Computed values

[ωB97M-V/C-PCM//B3LYP-D4] the aqueous oxidation of the Si-B bond of Si(OH)3-BH3⁻ (a cluster model of boron-doped silicon) by H2O2, 3 further explicit waters, etchant at 1 mol/L, an alternative to the lowest path found, multistep oxidation (remark: this method missed its lab check): effective activation Gibbs energy at 25 °C (maximum rise above the lowest preceding minimum, reactants included) = 146.6 kJ/mol
[ωB97M-V/SMD//B3LYP-D4] the aqueous cleavage of the Ge-O bond of GeH(SiH3)2-OH (a cluster model of SiGe) by F⁻, 3 further explicit waters, etchant at 1 mol/L, associative path (remark: this method missed its lab check; rough, as its top isn't a saddle): effective activation Gibbs energy at 25 °C (maximum rise above the lowest preceding minimum, reactants included) = 87.5 kJ/mol, base-10 logarithm of the per-bond Eyring rate in s⁻¹ at 25 °C and an etchant concentration of 1 mol L⁻¹ = -2.5, per-bond log_10(k_TST/L mol⁻¹ s⁻¹) at 25 °C in the dilute limit = -2.5
[ωB97M-V/C-PCM//B3LYP-D4] the aqueous cleavage of the W-O bond of WO2(OH)-OWO2OH (a cluster model of WO3) by HF, 3 further explicit waters, etchant at 1 mol/L, a path on which the metal first binds the new group (remark: this method missed its lab check; the metal has fewer neighbors than in many solids, so may react far more easily than its film; the metal may hold too few waters; ωB97M-V's barriers on metals are below measured ones; forms with a further bridge, which can be much lower, were left out): effective activation Gibbs energy at 25 °C (maximum rise above the lowest preceding minimum, reactants included) = 73.4 kJ/mol, base-10 logarithm of the per-bond Eyring rate in s⁻¹ at 25 °C and an etchant concentration of 1 mol L⁻¹ = -0.1
[LC-ωPBE-D3(BJ)/SMD//B3LYP-D4] Si-N hydrolysis at Si(NH2)2-NH in the silicon nitride model ring Si(NH2)2NH(SiH2NH)3 (aq), 3 further explicit waters, in pure water, associative path (remark: this method missed its lab check; ωB97M-V's Si-N barriers are far below those from measured etch rates): effective activation Gibbs energy at 25 °C (maximum rise above the lowest preceding minimum, reactants included) = 79.2 kJ/mol, log10 of the pseudo-first-order Eyring rate constant per bond in s⁻¹ at 25 °C in pure water = -1.1
[PBE0-D3(BJ)/SMD//B3LYP-D4] H3O⁺-mediated Si–O bond hydrolysis in Si(CH3)F2–OSiH3 (low-k SiCOH cluster model) in aqueous solution, 3 further explicit waters, etchant at 1 mol/L, associative path (remark: this method missed its lab check; probably too high, as the hydronium must stay beside the bond): effective activation Gibbs energy at 25 °C (maximum rise above the lowest preceding minimum, reactants included) = 96.3 kJ/mol, base-10 logarithm of the per-bond Eyring rate in s⁻¹ at 25 °C and an etchant concentration of 1 mol L⁻¹ = -4.1
[r2SCAN-D4/SMD//B3LYP-D4] aqueous cleavage of the Si-P bond of SiH2(OH)-PH2 (a cluster model of phosphorus-doped silicon) by OH⁻ with N(CH3)4⁺, 3 further explicit waters, etchant at 1 mol/L, its parts already together, associative path (remark: this method missed its lab check): effective activation Gibbs energy at 25 °C (maximum rise above the lowest preceding minimum, reactants included) = 55.3 kJ/mol, log10 of the per-bond transition state theory rate in s⁻¹ at 25 °C with 1 M preformed etchant complex = 3.1
[LC-ωPBE-D3(BJ)/SMD//B3LYP-D4] aqueous-phase HF2⁻ attack cleaving the Ge–N linkage of the GeF3-NH2 cluster representing an oxidized germanium nitride surface, 3 further explicit waters, etchant at 1 mol/L, a second alternative to the lowest path found, associative path (remark: this method missed its lab check; rough, as a constrained structure stands in for a saddle): effective activation Gibbs energy at 25 °C (maximum rise above the lowest preceding minimum, reactants included) = 91.8 kJ/mol
[ωB97M-V/C-PCM//B3LYP-D4] the aqueous cleavage of the P-O bond of PO(OH)2-OPO(OH)2 (a cluster model of phosphosilicate glass) by HF2⁻, 3 further explicit waters, etchant at 1 mol/L, associative path (remark: this method missed its lab check): effective activation Gibbs energy at 25 °C (maximum rise above the lowest preceding minimum, reactants included) = 88.6 kJ/mol, base-10 logarithm of the per-bond Eyring rate in s⁻¹ at 25 °C and an etchant concentration of 1 mol L⁻¹ = -2.7
[ωB97M-V/SMD//B3LYP-D4] Si-Si bond oxidation in an aqueous medium with ClO⁻ as the oxidant (silicon represented by a SiH(SiH3)F-SiH3 cluster), 3 further explicit waters, etchant at 1 mol/L, multistep oxidation (remark: this method missed its lab check; only the oxidant's O transfer was searched, and its Cl transfer may be much faster): effective activation Gibbs energy at 25 °C (maximum rise above the lowest preceding minimum, reactants included) = 38.5 kJ/mol, base-10 logarithm of the per-bond Eyring rate in s⁻¹ at 25 °C and an etchant concentration of 1 mol L⁻¹ = 6.0
[r2SCAN-D4/SMD//B3LYP-D4] aqueous cleavage of the Ge-Ge bond of GeH2-Ge on an edge of a ten-atom cage cut from germanium and capped with H, as on a (100) face (a cluster model of germanium) by HF2⁻, 3 further explicit waters, etchant at 1 mol/L, direct path with no adduct (remark: this method missed its lab check; rough, as its top isn't a saddle; ωB97M-V's barriers for Ge and SiGe are far above those from measured etch rates): effective activation Gibbs energy at 25 °C (maximum rise above the lowest preceding minimum, reactants included) = 138.5 kJ/mol, base-10 logarithm of the per-bond Eyring rate in s⁻¹ at 25 °C and an etchant concentration of 1 mol L⁻¹ = -11.5
[ωB97M-V/SMD//B3LYP-D4] SiH(OSiH3)2–OSiH3 + HF2⁻ reaction in water (Si–O cleavage, cluster model of HSQ), 3 further explicit waters, etchant at 1 mol/L, a second alternative to the lowest path found, associative path (remark: this method missed its lab check; rough, as a constrained structure stands in for a saddle): effective activation Gibbs energy at 25 °C (maximum rise above the lowest preceding minimum, reactants included) = 54.6 kJ/mol
[LC-ωPBE-D3(BJ)/SMD//B3LYP-D4] the aqueous cleavage of the Si-O bond of Si(OH)3-OSi(OH)2F (a cluster model of SiO2) by HF with H3O⁺, 3 further explicit waters, etchant at 1 mol/L, its parts already together, an alternative to the lowest path found, associative path (remark: this method missed its lab check): effective activation Gibbs energy at 25 °C (maximum rise above the lowest preceding minimum, reactants included) = 65.0 kJ/mol